DFT results

Mo2 Ni1 Ru3 (#156) | r2SCAN (remark: without LO-TO splitting) | top zone-centre optical mode 250 1/cm
Ag1 Cu1 Sc2 Se4 (#8) | PBEsol (remark: without LO-TO splitting) | top zone-centre optical mode 269 1/cm
Zr2Ir (I4/mcm) | r2SCAN (remark: without LO-TO splitting) | top zone-centre optical mode 202 1/cm
C4 Ge3 Sn3 (#160) | PBEsol (remark: without LO-TO splitting) | top zone-centre optical mode 864 1/cm
C3 Si1 Ti1 V1 (#156) | HISS (remark: without LO-TO splitting) | top zone-centre optical mode 835 1/cm
Ge1 Si2 Sn3 (#44) | HSE06 (remark: without LO-TO splitting) | top zone-centre optical mode 391 1/cm
Ir1 K1 S2 (#166) | PET-OMat-S (machine-learned potential) (remark: without LO-TO splitting) | top zone-centre optical mode 330 1/cm
magnesium boron nitride (Mg$_3$BN$_3$) (#123) | vdW-DF3-opt1 (remark: without LO-TO splitting) | top zone-centre optical mode 1733 1/cm